Computed values

HSE06 run on ordered V2Ga0.5Al0.5N in #187 finished: electronic DOS in a window of about ±0.2 eV centered on the Fermi energy = 0.459 states/eV per atom
PBEsol run on Sc4Sb2AsTe in #65, on the lattice of Sc4Bi2AsTe finished: computed bandgap = 0.00 eV